First-principles data

formula, system, theory, remark, result
gaseous CFCl2, name: dichlorofluoromethyl radical, ωB97M-V without VV10//ωB97X-D3(BJ), -, dipole moment 0.48 D
N vacancy near the interface of Si3N4 on polar Al0.25Ga0.75N surfaces, "0.8 Å inside Al0.25Ga0.75N from its N-polar (000-1) interface with Si3N4 (interface 2), bonded to 3 Ga and 1 Si", HSE06 hybrid DFT, one site in one model; a metastable level; this method missed its lab check; includes rebonding, "E_T,vert(+2→+1) − E_V(Al0.25Ga0.75N) 2.01 eV; relaxation energy after the vertical transition from charge +2 to +1 1.52 eV; ΔQ (+2/+1) 4.8 amu^½ Å"